Computed values

Task: estimate the HSE result for F on O's site next to La on Hf's site in monoclinic HfO2 (space group P21/c) (charge -1, spin 1/2, on the O site with 3 Hf at a mean 2.08 Å, about C1 symmetry, nucleus: Hf with 7 O at 2.07 to 2.25 Å, 3.17 Å from the atom with the most spin) (remark: hardly checked against measurements for such a metal; this charge is never the stable one; the orbital term is left out, and may be large; the isotropic part lacks core polarization).
Answer: smallest-magnitude principal value of the ¹⁷⁷Hf hyperfine tensor -6.63 MHz, intermediate-magnitude principal value of the ¹⁷⁷Hf hyperfine tensor -24.5 MHz and hafnium-177 hyperfine interaction tensor eigenvalue farthest from zero -27.3 MHz